| formula | system | theory | remark | log10 of the prefactor of the reaction from the adsorbed state in s⁻¹ (250 °C) | log10 of the rate constant of the reaction from the adsorbed state in s⁻¹ (250 °C) |
|---|---|---|---|---|---|
| amorphous SiO2 with 4.1×10¹⁴ OH/cm² | reaction O-[C4H12NSi]* + Ru(EtCp)2 → O-Ru(EtCp)* + [C4H12NSi]EtCp (Ru(EtCp)2 = bis(ethylcyclopentadienyl)ruthenium) at a full inhibitor layer of bis(dimethylamino)dimethylsilane (bound by SiMe2(NMe2)2 + H* → SiC4H12N* + C2H7N; 2.1 per nm²), less one molecule per cell,, 1.45 nm² slab cell, gas phase at 10 Pa | transition-state theory on r2SCAN+rVV10 | not checked against measurements; a higher saddle may lie on the way; an unconfirmed saddle; one patch of a glass that a learned potential made; the reference layer relaxed to a lower form; the slab has a lower form; with estimated vibrations | 11.1 | -27.6 |